Simulation summary

Within vdW-DF2, Sr4Ni2AgAuAl8 (Cm) (remark: doubtful: it includes the strain energy of another functional's geometry) is found to have a formation energy referenced to the Amm2 phases of Sr2NiAuAl4 and Sr2NiAgAl4 of 0.525 meV per atom.